compound  space group  functional  remark  energy of formation [eV/atom]
Pd12Al3Cd  No. 229  LAK  doubtful: it includes the strain energy of another functional's geometry  -0.40
Pt3PdCoNiSi6  No. 6  optB86b-vdW  doubtful: it includes the strain energy of another functional's geometry  -0.52
Zr5S4  No. 87  GGA-PBEsol  -  -1.43
V12Mo2SiGe  Fm-3  OFR2  -  -0.20
CaAg6Ga4  No. 187  vdW-DF3-opt1  -  -0.15
Y3Sn4  Cmcm  BLYP  doubtful: it includes the strain energy of another functional's geometry  -0.51
Mn2AlGaGe2  Imma  DFT-LDA  -  -0.17
Ta5Rh4Pd  No. 123  r²SCAN+SOC  doubtful: it includes the strain energy of another functional's geometry  -0.46
tetragonal YNbO4  -  HSE  -  -3.31
CoPtSe4  P1  GGA-PBEsol  doubtful: it includes the strain energy of another functional's geometry  -0.32
MoMnIrSi  No. 216  SevenNet-l3i5 (machine-learned potential)  -  -0.38
ScNiGa2  No. 63  HSE  -  -0.72